[r2SCAN on HSE06 geometries] monoclinic hafnium oxide, (N_O + Ti_Hf) complex, charge 0, spin 1/2, on the O site with 3 Hf at a mean 2.08 Å, about C1 symmetry, nucleus: O with 3 Hf at 2.04 to 2.14 Å, 2.8 Å from the atom with the most spin (remark: this charge is never the stable one): quadrupole coupling eQVzz/h of ¹⁷O = -0.50 MHz, net spin on the atom (in its Voronoi cell) = 0.028 electrons
[HSE06] sapphire (alumina), (Ca_Al + Cu_i) complex, charge +2, spin 1, about C1 symmetry, nucleus: O with 4 Al at 1.90 to 2.13 Å and 1 Cu at 1.92 Å, 1.92 Å from the atom with the most spin (remark: the sign means little, as η is near 1): quadrupole coupling eQVzz/h of ¹⁷O = -3.45 MHz, field-gradient asymmetry η = 0.94
[r2SCAN on HSE06 geometries] m-zirconia, (N_O + Sr_Zr) complex, charge +2, spin 1/2, on the O site with 3 Zr at a mean 2.09 Å, about C1 symmetry, nucleus: O with 4 Zr at 2.13 to 2.28 Å, 2.55 Å from the atom with the most spin: quadrupole coupling eQVzz/h of ¹⁷O = -1.08 MHz, net spin on the atom (in its Voronoi cell) = 0.020 electrons
[r2SCAN on HSE06 geometries] hafnium silicate [I41/amd], Ge_Hf, charge +1, spin 1/2, about C1 symmetry, nucleus: O with 1 Si at 1.67 Å and 1 Hf at 2.16 Å, with the most spin: quadrupole coupling eQVzz/h of ¹⁷O = -9.97 MHz, net spin on the atom (in its Voronoi cell) = 0.614 electrons
[r2SCAN on HSE06 geometries] magnesium oxide, (F_O + V_Mg) complex, charge +2, spin 3/2, about C2v symmetry, nucleus: O with 5 Mg at 2.06 to 2.08 Å, 3.01 Å from the atom with the most spin, mean of 2 alike (remark: HSE06, which gave the structure, may spread the hole too far): quadrupole coupling eQVzz/h of ¹⁷O = -2.30 MHz, net spin on the atom (in its Voronoi cell) = 0.221 electrons
[r2SCAN on HSE06 geometries] hexagonal lanthanum oxide, (Hf_La + V_O) complex, charge -3, spin 1, on the O site with 4 La at a mean 2.39 Å, about Cs symmetry, nucleus: O with 1 Hf at 2.04 Å and 4 La at 2.36 to 3.16 Å, 4.58 Å from the atom with the most spin, mean of 2 alike (remark: the ground state is unsure): quadrupole coupling eQVzz/h of ¹⁷O = -2.00 MHz, net spin on the atom (in its Voronoi cell) = 0.038 electrons
[r2SCAN on HSE06 geometries] β-Ga2O3 [C2/m], C on O's site next to Si on Ga's site, charge 0, spin 1/2, on the Ga site with 4 O at a mean 1.84 Å and the O site with 3 Ga at a mean 1.87 Å, about C1 symmetry, nucleus: O with 1 Si at 1.67 Å and 2 Ga at 2.01 to 2.06 Å, 2.8 Å from the atom with the most spin: quadrupole coupling eQVzz/h of ¹⁷O = 4.48 MHz, net spin on the atom (in its Voronoi cell) = 0.024 electrons
[r2SCAN on HSE06 geometries] HfZrO4 [Pc], Sc on Hf's site, polar orthorhombic phase, Hf and Zr in alternate (001) planes, charge 0, spin 1/2, about C1 symmetry, nucleus: O with 2 Zr at 2.04 to 2.14 Å and 1 Hf at 2.15 Å, 2.77 Å from the atom with the most spin (remark: a lower, rearranged state exists): quadrupole coupling eQVzz/h of ¹⁷O = 2.06 MHz, net spin on the atom (in its Voronoi cell) = 0.026 electrons
[r2SCAN on HSE06 geometries] α-quartz SiO2 [P3221], C on O's site next to S on O's site, charge +1, spin 1/2, about C1 symmetry, nucleus: O with 2 Si at 1.58 to 1.63 Å, 3.98 Å from the atom with the most spin: quadrupole coupling eQVzz/h of ¹⁷O = -5.11 MHz, net spin on the atom (in its Voronoi cell) = 0.012 electrons